When the reaction Cu(acac)* + H* → Cu* + Hacac* on Cu(111) (Hacac: acetylacetone (enol), acac: acetylacetonate) is calculated with rev-vdW-DF2 (remark: the saddle is only one stage's, and another may be higher; DFT didn't follow the whole path), the Cu-O distance in the transition state (breaking bond) is 2.88 Å, the O-H distance in the transition state (forming bond) is 0.99 Å, the magnitude of the transition state's imaginary frequency (rigid slab) is 64 cm-1, the net Bader charge on the adsorbate in the transition state is 0.04 e and the zero-point correction to the forward barrier is 0.09 eV.

When the reaction Cu(hfac)2* → Cu(hfac)* + hfac* on Al-terminated θ-CuAl2(001) precovered with 15.9 Al per nm² (1.83 nm² cell, hfac: hexafluoroacetylacetonate) is calculated with rev-vdW-DF2, the Cu-O distance in the transition state (breaking bond) is 2.25 Å, the magnitude of the transition state's imaginary frequency (rigid slab) is 32 cm-1 and the zero-point correction to the forward barrier is -0.01 eV.